DFT results

Within DFT-HSE06, C16H12BF4FeNO2 (P-1, triclinic) is found to have a calculated band-gap energy of 3.76 eV.
Within r2SCAN+U+rVV10, Bi2FeO(SeO3)2Cl3 (P2_1/m, monoclinic) is found to have a largest on-site spin moment (sphere-integrated) of 3.97 μB, an average spin splitting within 1 eV below the valence band maximum of 0.034 eV, a mean spin-splitting energy over the first 1 eV of the unoccupied bands of 0.010 eV and an energy of the lowest competing magnetic order relative to the lowest altermagnetic order of 0.0 meV per magnetic atom.